Computed values

compound	symmetry	case	functional	remark	result
monoclinic Mg₂AlO₂(PO₄)	No. 12	-	DFT-r2SCAN	-	cell volume per atom 9.8 Å^3/atom
yellow-phase CsSnI₃	-	-	r2SCAN+rVV10	-	mass density 4.84 g/cm³; energy relative to competing phases -22 meV per atom; cohesive energy of the solid 2.79 eV atom⁻¹
cubic Ca₃AsO	No. 221	-	DFT-r2SCAN	-	net magnetization 0.00 μ_B/atom
−0.7%-strained heterostructure on GaN with the barrier sequence (AlN)_10(GaN)_1, a top contact of NbC and In incorporated in channel plane 4	-	-	our DFT code (LDA)	planes in order from the GaN	ns 16.7 10¹²/cm²; avg. barrier height 2.27 eV; minimum nitride-plane buckling 0.56 Å; depth of the 2DEG in the channel 7.59 Å; subband level spacing ΔE_sub 1.06 eV
hexagonal RbHo₃Al₁₀C₁₀	No. 194	-	DFT-r2SCAN	4f moments left out	net magnetization 0.00 μ_B/atom
rhombohedral K₂Zn(SO₃)₂	No. 166	-	DFT-r2SCAN	-	calculated VBM–CBM gap 4.25 eV
FrHf2N3	P-3m1	(0001) surface	r2SCAN+rVV10	-	ionization potential (IP) 1.42 eV
Cu2ZnGeO4	Pc	-	DFT-r2SCAN	-	mass density 5.81 g/cm³; energy relative to competing phases 141 meV per atom; cohesive energy of the solid 4.22 eV atom⁻¹
cubic Mg₂Ni₆B	No. 225	-	DFT-r2SCAN	-	mass density 6.79 g/cm³; cohesive energy of the solid 4.40 eV atom⁻¹; DOS at the Fermi level 0.778 per eV per atom
tetragonal BaMg₂Pt₂	No. 139	-	DFT-r2SCAN	-	mass density 8.43 g/cm³; cohesive energy of the solid 4.19 eV atom⁻¹; DOS at the Fermi level 0.334 per eV per atom
orthorhombic LaOs₂B₂	No. 70	(111) surface plane	RPBE	on (111), nearest to B and Os	RPBE activation energy for N₂ dissociation from the gas phase 0.32 eV; RPBE activation energy for N₂* dissociation 1.37 eV; N₂ dissociation TS energy (RPBE) 0.32 eV; dissociative chemisorption energy of N₂ with fragments on neighbouring sites at the RPBE level -1.12 eV
tetragonal ThScSb	No. 139	-	r2SCAN+rVV10	-	maximum atomic magnetic moment μ_max 0.56 Bohr magnetons; magnetization 0.00 T; magnitude of the spin polarisation of the Fermi-level density of states 0.0 %; magnetic energy difference ΔE = E_other − EFM (lowest-energy other order) -8 meV per magnetic atom
H₂O/LiCl(001) adsorption system at a substrate strain of −1%	-	-	VASP (PBE-D3)	-	binding energy Eb 0.469 eV
rhombohedral MgScAlO₄	No. 160	(101̄1) surface plane	DFT-r2SCAN	-	surface energy per unit area 1.32 J/m²
As	Pm-3m	(221) surface	DFT-r2SCAN	-	surface energy per unit area 0.26 J/m²
tetragonal BaMgSn	No. 129	-	DFT-r2SCAN	-	net magnetization 0.00 μ_B/atom
N-methylsilanamine at a temperature of 300 °C	-	-	our DFT code (PBE-D3)	-	transition-structure energy on the oxide substrate 0.23 eV; reaction energy (oxide surface) -0.52 eV; common logarithm of the pressure–time product needed to coat the hole, in Pa·s 3.70
orthorhombic Li₂BaLaGe₃	No. 63	(111) surface plane	DFT-PBE	-	surface energy per unit area 0.76 J/m²
zinc-blende BeS	F-43m	-	DFT-HSE06	-	calculated direct band gap 6.80 eV
PdPb2	I4/mcm	(332) surface	r2SCAN+rVV10	-	WF 4.15 eV
Cd- and Ge-doped CuGaS₂ (N_Cd = 10^19 cm⁻³, N_Ge = 10^19.1 cm⁻³, T_growth = 600 °C, anion share = 0.1, Cu share = 0.9)	-	-	VASP (PBEsol)	-	log10 of the p-type carrier density in 1/cm³ 18.58; log10 of the compensating charge density in cm⁻³ 19.01; supersaturation Δμ 0.518 eV
orthorhombic ordered Ba₀.₅Sr₀.₅Al₃	No. 25	-	DFT-r2SCAN	-	mass density 3.20 g/cm³; energy relative to competing phases 24 meV per atom; cohesive energy of the solid 3.44 eV atom⁻¹; DOS at the Fermi level 0.39 per eV per atom
ErAlB4	Pbam	-	DFT-r2SCAN	-	formation energy -0.56 eV atom⁻¹
orthorhombic CsPbTeF₇	No. 31	-	DFT-r2SCAN	-	formation energy -2.50 eV atom⁻¹